DFT results

When ordered Mg₀.₅Zn₀.₅O (P3m1) (+3% uniaxial strain parallel to [0001]) is calculated with r2SCAN, the energy relative to the unstrained cell is 4.142 meV/atom and the uniaxial stress, positive in tension is 4.096 GPa.
We ran PET-MAD-S 1.6 (machine-learned potential) on Zn₂MgSrGe₂ (P3̄m1) (biaxial ε_∥ = -2.4%, (0001) plane) and found that its energy relative to the unstrained cell is 11.24 meV/atom and its mean in-plane stress, positive in tension is -3.863 GPa.
When NiCu₅Pt₂ (I4/mmm) (biaxial ε_∥ = +1%, (100) plane) is calculated with BEEF-vdW, the energy relative to the unstrained cell is 1.815 meV/atom and the mean in-plane stress, positive in tension is 2.385 GPa.
When hexagonal zinc telluride (P6₃mc) (+2.25% [11̄00]/[112̄0] shear strain) is calculated with PET-OMat-S (machine-learned potential), the energy relative to the unstrained cell is 0.871 meV/atom and the shear stress is 0.432 GPa.
When tin dioxide (Pbca) (biaxially strained by +1.5% in the (001) plane, cell otherwise fixed) is calculated with r²SCAN+rVV10, the energy relative to the unstrained cell is 6.971 meV/atom and the mean in-plane stress, positive in tension is 6.111 GPa.
When La3CuSnSe7 (P63) (-4.5% uniaxial strain along [11-20], other dimensions held) is calculated with PET-MAD-S 1.6+D3(BJ) (machine-learned potential) (remark: doubtful), the energy relative to the unstrained cell is 14.59 meV/atom and the uniaxial stress, positive in tension is -4.208 GPa.
We ran r2SCAN on Cs2RbRhF6 (R-3) (+2.25% shear strain between [11-20] and [0001]) (remark: doubtful: this method may have relaxed the cell to another structure than the given one) and found that its energy relative to the unstrained cell is 0.770 meV/atom and its shear stress is 0.569 GPa.
We ran LDA on Zn2STe (P-4m2) (+0.8% uniaxial strain along [001]) and found that its energy relative to the unstrained cell is 0.231 meV/atom and its uniaxial stress, positive in tension is 0.417 GPa.
We ran PBEsol on GaBNP (P3m1) (-1.5% biaxial strain in the (10-10) plane) and found that its energy relative to the unstrained cell is 7.564 meV/atom and its mean in-plane stress, positive in tension is -6.704 GPa.
We ran r2SCAN on ordered In₀.₅Al₀.₅P₀.₇₅Sb₀.₂₅ (R3m) (biaxial ε_∥ = -1%, (112̄0) plane) and found that its energy relative to the unstrained cell is 2.225 meV/atom and its mean in-plane stress, positive in tension is -1.425 GPa.
We ran EAM (force field) on AlFe₂Zr₂ (Immm) (-1.5% uniaxial strain parallel to [100]) and found that its energy relative to the unstrained cell is 0.924 meV/atom and its uniaxial stress, positive in tension is -1.129 GPa.
When cinnabar-type mercury telluride (biaxially strained by +2% in the (112̄0) plane, cell otherwise fixed) is calculated with PET-OMAD-S (machine-learned potential), the energy relative to the unstrained cell is 5.065 meV/atom and the mean in-plane stress, positive in tension is 1.278 GPa.
When HfBa₂Se₄ (I4/mmm) (biaxially strained by +1.5% in the (001) plane, cell otherwise fixed) is calculated with PBEsol+D3(BJ), the energy relative to the unstrained cell is 5.823 meV/atom and the mean in-plane stress, positive in tension is 2.033 GPa.
When BNbO4 (F-43m) (+2% biaxial strain in the (001) plane, other dimensions held) is calculated with SevenNet-0 (machine-learned potential), the energy relative to the unstrained cell is 12.58 meV/atom and the mean in-plane stress, positive in tension is 5.210 GPa.
We ran PET-OMAD-S+D3(BJ) (machine-learned potential) on trigonal selenium (biaxially strained by -3% in the (0001) plane, cell otherwise fixed) (remark: doubtful: it relaxed to a cell whose proportions differ from the given one's by over 8%) and found that its energy relative to the unstrained cell is 11.60 meV/atom and its mean in-plane stress, positive in tension is -3.115 GPa.
When In6NP4As (R3) (+2% biaxial strain in the (0001) plane, other dimensions held) is calculated with SevenNet-l3i5+D3(BJ) (machine-learned potential), the energy relative to the unstrained cell is 7.935 meV/atom and the mean in-plane stress, positive in tension is 2.582 GPa.